Simulation summary

We ran r²SCAN on a Ga atom (bonded to 4 O; 3.51 Å from the defect) at an O vacancy holding one H (charge -1; as H on metal; the missing O was bonded to 2 Ga and 1 Zn; nearest metals Zn at 1.7 Å, Ga at 1.7 Å, Ga at 2.9 Å, Ga at 3.5 Å and In at 3.8 Å) in amorphous InGaZnO4 of low density (4.75 g/cm³) (remark: not checked against measurements; a learned potential made the glass; metals trap two of the electrons, and in HSE06 such forms are almost never as stable as charge +1; without the cell's charged background, about 0.2 eV higher per unit of positive charge; with the core hole its sign may differ) and found that its initial-state chemical shift of the Ga 1s binding energy from its mean in the defect-free film is -0.07 eV and its initial-state ΔBE(Ga 1s) vs. the same atom without the defect is -0.07 eV.